(110) α-LiBi surface, 9.4 Å film by DFT (r2SCAN) => specific surface energy 0.42 J/m^2
HfZrSSe<sub>3</sub> in P3m1, No. 156, Se-site Bi (BiSe) (site 1 of 3), 1 in 12 by rev-vdW-DF2 (remark: doubtful) => net spin magnetisation per cell 0.001 μ_B, highest spin moment of any atom 0.000 μ_B
(110) chalcopyrite copper indium sulfide surface in I-42d, No. 122, 5.8 Å film by DFT-PBEsol => electron affinity χ 4.34 eV; vs expt.: CuInS2 (chalcopyrite, I-42d): electron affinity 4.04 eV
LuHf2Zr in P-6m2 by MACE-MPA-0 (machine-learned potential) (remark: without LO-TO splitting) => maximum zone-center phonon frequency (no LO-TO splitting) 101 1/cm
(100) TiCu surface in Pnma, No. 62, 5.2 Å film by DFT-PBE => electronic DOS in a window of about ±0.2 eV centered on the Fermi energy 1.600 states/eV per atom
MgCaCl<sub>4</sub> in P2/m, No. 10 by PET-OMat-S+D3(BJ) (machine-learned potential) => atomic volume 24.8 Å³/atom
Fe<sub>5</sub>Ni<sub>2</sub> in C2/m, No. 12 by WC => electronic DOS in a window of about ±0.2 eV centered on the Fermi energy 1.153 states/eV per atom, spin polarization near the Fermi level -5.63 %, highest spin moment of any atom 2.284 μ_B
As<sub>2</sub>Se<sub>2</sub>S, isolated sheet by DFT-PBEsol => ionization potential (IP) 5.41 eV
(100) Ga<sub>2</sub>InPAs<sub>2</sub> surface in I-4m2, No. 119, 8.1 Å film by PBE+D3(BJ) (remark: doubtful: it includes the strain energy of another functional's geometry) => specific surface energy 0.81 J/m^2
SrN2 in I4/mmm by DFT-PBE => electronic DOS in a window of about ±0.4 eV centered on the Fermi energy 0.537 states/eV per atom
ordered Sn<sub>0.1</sub>Si<sub>0.4</sub>Ge<sub>0.5</sub> in I-4, No. 82 by PET-MAD-S 1.6+D3(BJ) (machine-learned potential) => bulk modulus 74 GPa
Hf<sub>2</sub>CSn MAX phase, Sn-site In (InSn), 1 in 8 by DFT (LDA) => electronic DOS in a window of about ±0.4 eV centered on the Fermi energy 0.348 states/eV per atom
maldonite (Au<sub>2</sub>Bi), neutral vacancy on the Au sublattice (VAu), 24-atom cell, Au-rich by DFT-PBEsol => defect formation enthalpy ΔH<sub>f</sub> 0.85 eV
Sn<sub>3</sub>Ge<sub>4</sub>Si<sub>5</sub> in P3m1, No. 156, neutral vacancy on the Si sublattice (VSi) (site 2 of 5), 36-atom cell, from the pure elements by optB88-vdW (remark: doubtful: it includes the strain energy of another functional's geometry) => defect formation enthalpy ΔH<sub>f</sub> 0.40 eV
La2PtAuAl6 in Cm by MACE-MPA-0 (machine-learned potential) (remark: without LO-TO splitting) => maximum zone-center phonon frequency (no LO-TO splitting) 334 1/cm
(100) Ni<sub>2</sub>InBi surface in Pmn2<sub>1</sub>, No. 31, 6.0 Å film by DFT (r2SCAN) => electronic DOS in a window of about ±0.2 eV centered on the Fermi energy 0.648 states/eV per atom